Simulation summary

## CdSe (Fm-3m, cubic)
PBE results
remark: doubtful
density of states within about 0.2 eV of the Fermi level: 0.173 states/eV per atom

## O8Rb3Ta (I-42m, tetragonal), +2.4% [100] uniaxial strain
HSE06@PBE results
computed band gap: 5.85 eV

## CuPt-ordered As2GaIn
PET-OMat-S (machine-learned potential) results
lowest optical phonon at the zone centre (negative if imaginary): 41.77 cm⁻¹

## Br2CuHg (P-4m2, tetragonal)
PBE+D3(BJ) results
density of states within about 0.2 eV of the Fermi level: 0.617 states/eV per atom
mean Fermi velocity: 2.418 10⁵ m/s

## Mg2O6SiSn (R3, rhombohedral), biaxial ε∥ = +3%, (0001) plane
PBE results
lowest optical phonon at the zone centre (negative if imaginary): 176.8 cm⁻¹
mean electronic relative permittivity: 3.734
long-wavelength refractive index (mean over directions): 1.932
birefringence (extraordinary less ordinary index): -0.139

## Al2Cu (P4/mmm, tetragonal)
revPBE results
density of states within about 0.2 eV of the Fermi level: 0.305 states/eV per atom

## HfO8SiTi2 (C2/m, monoclinic)
SevenNet-0+D3(BJ) (machine-learned potential) results
shear modulus (Hill average): 107.8 GPa
Young's modulus (Hill average): 277.4 GPa
Poisson's ratio (Hill average): 0.287
longitudinal speed of sound in a polycrystal: 7.880 km/s
transverse speed of sound in a polycrystal: 4.307 km/s
elastic Debye temperature: 658.3 K

## rock-salt OZn
rigid-ion Morse (force field) results
energy relative to the wurtzite structure: -57.01 meV/atom

## Mg3O4Zn (Pm-3m, cubic), 5 GPa
r²SCAN results
volume: 9.2 Å³/atom

## Na2GeO3 (Cmc21), +0.75% biaxial strain in the (001) plane
PBEsol results
computed smallest direct gap: 3.302 eV

## anatase HfO2 (I4_1/amd, tetragonal)
LDA results
lowest optical phonon at the zone centre (negative if imaginary): 118.9 cm⁻¹

## ClCr2P (P4mm, tetragonal)
rev-vdW-DF2 results
volume: 16.8 Å³/atom

## AlO6ScY2 (P-6m2, hexagonal)
r2SCAN+rVV10 results
remark: without LO-TO splitting
top optical phonon: 853 cm-1

## MgP2Ru (R3m, rhombohedral)
PBEsol results
volume: 20.2 Å³/atom

## AlBa2Se6Ta (P4/mmm, tetragonal)
PBE results
computed band gap: 0.00 eV

## Nb2O5 (Pmm2, orthorhombic), biaxial ε∥ = -1.6%, (010) plane
PET-OMat-S (machine-learned potential) results
energy relative to the unstrained cell: 8.752 meV/atom
mean in-plane stress, positive in tension: -6.919 GPa

## FeCoPdNi (P4mm)
PBE results
remark: doubtful
mean Fermi velocity: 2.545 10⁵ m/s

## GeO8SnZr2 (Pmm2, orthorhombic)
PBE results
hole mass (harmonic mean over directions): 1.392 m_e

## GeN2Si (Ima2, orthorhombic), 2.5 GPa
PBE results
volume: 11.5 Å³/atom

## AlGa2InSe6 (R3, rhombohedral)
PBE results
energy of formation: -0.51 eV/atom

## Y2Sc2InN5 (R3m)
PET-OMat-S (machine-learned potential) results
elastic constant C44: 94.08 GPa
Poisson's ratio (Hill average): 0.238
longitudinal speed of sound in a polycrystal: 7.320 km/s
transverse speed of sound in a polycrystal: 4.292 km/s
elastic Debye temperature: 601.2 K

## Cu6GaPb (Pmm2, orthorhombic)
PBEsol results
longest distance from Ga to its first shell of neighbours: 2.814 Å

## Ga2AlSb3 (Imm2), at 3 GPa
PBE results
longest distance from Ga to its first shell of neighbours: 2.642 Å
change in volume: -5.475 %

## C2TaTi3 (P6_3/mmc, hexagonal)
r²SCAN results
density of states within about 0.4 eV of the Fermi level: 0.577 states/eV per atom

## Sc3Co4Ge4 (Immm)
PBE results
largest spin moment on one atom: 0.000 μB

## RuRhCo2Al4 (Pmm2), +0.8% uniaxial strain along [010]
PET-OMat-S (machine-learned potential) results
energy relative to the unstrained cell: 0.657 meV/atom
uniaxial stress, positive in tension: 2.125 GPa

## NbAsP (Cm), -2.25% uniaxial strain along [010]
PBEsol results
longest distance from As to its first shell of neighbours: 3.337 Å
mean transverse strain: 0.487 %

## Pt3W (I4/mmm, tetragonal), biaxial ε∥ = -0.75%, (001) plane
PBE results
volume: 15.4 Å³/atom

## CoNi2Pd (P-6m2, hexagonal)
PBE results
energy of formation: 0.06 eV/atom

## HfNbSi2 (Immm, orthorhombic)
PET-OMat-S (machine-learned potential) results
volume: 16.8 Å³/atom

## paraelectric LiNbO3
vdW-DF-cx results
energy relative to the R-3 structure: 11.61 meV/atom

## Si5Ge3Sn2 (R3m), -1.5% biaxial strain in the (0001) plane
GFN1-xTB (tight binding) results
volume: 24.1 Å³/atom